Calculated properties

1. SiO2(101) (α-cristobalite, single SiOH: 4.9 nm⁻²), C atom (in C6H19N3OTa; bonded to 3 H and N; one of 6 alike) of the adsorbed product of the step O-Ta(NMe2)4* + H2O → O-Ta(NMe2)3(OH)* + HNMe2 (earlier: Ta(NMe2)5 binds at O-H and loses NMe2 as HNMe2), adsorbate coverage of 0.61 per nm²: PBEsol ΔSCF on r²SCAN+rVV10 geometries (remark: not checked against measurements; the product may have lower forms) core-level C 1s binding-energy shift (relative to C bonded to 3 H and N in gaseous Ta(NMe2)5) 0.60 eV